Computed values

compound	symmetry	case	functional	remark	result
CsScGeS4	P2_1/m	-	r²SCAN+rVV10	-	electrons per atom (filled shells, S 3p) 4.7; band centre from the valence band top (filled shells, S 3p) -2.18 eV
AgAuTeSe3	P2_1/m	-	r²SCAN+rVV10	-	interband ε2 (0.5 eV) 0.03; interband ε2 (0.75 eV) 2.3; interband ε2 (1 eV) 8.4; interband ε2 (1.25 eV) 15; interband ε2 (1.5 eV) 21; interband ε2 (2 eV) 15
AgTeO4	P2/m	-	r²SCAN+rVV10	-	electron density of states mass 5.9 m_e; effective density of conduction states at 300 K 3.6e+20 per cm³; distance to the next conduction band of its spin 0.29 eV; hole mass 9.2 m_e; hole density of states mass 14 m_e; effective density of valence states at 300 K 1.4e+21 per cm³
Tl3TiF6	Immm	-	r²SCAN+U	-	energy above hull 51 meV/atom; density 6.57 g/cm³; formation energy with spin-orbit coupling -2.571 eV/atom
CaAu2Zn9	I4_1/amd	-	r²SCAN	-	mean Bader charge (Ca) 1.42 e; mean Bader charge (Au) -1.07 e; mean Bader charge (Zn) 0.08 e
Fr3TlO2	P2_1/m	-	r²SCAN+rVV10	-	mean Bader charge (Fr) 0.76 e; mean Bader charge (Tl) 0.36 e; mean Bader charge (O) -1.32 e
Ni4Rh4Zn	I4/mmm	-	r²SCAN	-	volume 12.5 Å³/atom
Ca2ScHfSb4	P2/m	121Sb Mössbauer parameters	r²SCAN+rVV10	-	mean isomer shift against InSb 1.03 mm/s
C13H14Co	Pc	-	r²SCAN+rVV10 shifted to the HSE06 gap	-	refractive index at long wavelengths 1.82; electronic permittivity 3.32; refractive index at 589 nm 1.86; birefringence at long wavelengths 0.113; birefringence at 589 nm 0.141; onset of direct absorption at 1 per μm 3.44 eV
Ca5Ta4O15	P-3m1	-	r²SCAN	-	hydrostatic bulk modulus 138 GPa
NaF2	Immm	-	HSE	-	sizes of the largest moments within atomic spheres (F) 0.46 μB
Mg4Ga2Sn3	P-1	-	r²SCAN	-	electrons per atom (filled shells, Ga 4s) 1.6; band centre from the Fermi level (filled shells, Ga 4s) -5.74 eV; electrons per atom (filled shells, Ga 4p) 2.6; band centre from the Fermi level (filled shells, Ga 4p) -3.08 eV; electrons per atom (filled shells, Sn 5s) 1.6; band centre from the Fermi level (filled shells, Sn 5s) -7.31 eV
PtAu2Sn2Bi2	C2/m	-	r²SCAN	-	nearest neighbours (Pt–Sn) 2.71 Å; nearest neighbours (Pt–Bi) 2.77 Å; nearest neighbours (Au–Sn) 2.84 Å
Ba2InMoO6	I4/mmm	-	HSE	-	calculated band gap 1.65 eV
CuPt2RhO6	Cmmm	-	r²SCAN	-	states at Fermi level with spin-orbit coupling 0.37 per eV per atom; cohesive energy with spin-orbit coupling 4.33 eV/atom
La6Bi3AsTe2	C2/m	-	r²SCAN+rVV10	-	calculated band gap with spin-orbit coupling 0.00 eV
Zr4PdGa	I422	-	r²SCAN	-	mean Bader charge (Zr) 0.76 e; mean Bader charge (Pd) -1.67 e; mean Bader charge (Ga) -1.37 e
EuCmV2O8	I-4m2	-	r²SCAN	-	nearest neighbours (V–O) 1.71 Å; nearest neighbours (Eu–O) 2.37 Å; nearest neighbours (Cm–O) 2.38 Å
LiSrAsS3	P2_1/c	-	r²SCAN	-	mean Bader basin volume (Li) 4.0 Å³; mean Bader basin volume (Sr) 19.2 Å³; mean Bader basin volume (As) 21.3 Å³; mean Bader basin volume (S) 32.5 Å³
SrNiPtSi2	I-4m2	-	r²SCAN	-	mean Bader charge (Sr) 1.38 e; mean Bader charge (Ni) -0.27 e; mean Bader charge (Pt) -1.65 e; mean Bader charge (Si) 0.27 e
Cs3Sr(BO3)2	P-3m1	-	r²SCAN	-	field gradient Vzz (Sr) 3.71 ×10²¹ V/m²; field gradient's asymmetry (Sr) 0.00; quadrupole coupling size (Sr) 27.3 MHz; highest NQR line (Sr) 4.56 MHz; field gradient Vzz (B) 2.64 ×10²¹ V/m²; field gradient's asymmetry (B) 0.00
La3Ge4Si2	C2/m	-	r²SCAN	elastically unstable	elastic constant (C44) 21.8 GPa; elastic constant (C55) 23.2 GPa; elastic constant (C66) 14.5 GPa; elastic constant (C15) -10.1 GPa; elastic constant (C25) -10.1 GPa; elastic constant (C35) 12.5 GPa
YRh2Ga2	I4/mmm	-	r²SCAN	-	resistivity times mean free path along worst axis 15.4 ×10⁻¹⁶ Ω m²
U2PtAl3	P63/mmc	-	r²SCAN	-	sizes of spin moments (with spin-orbit coupling, U) 1.37 μB; net spin moment (with spin-orbit coupling) 3.52 μB per formula unit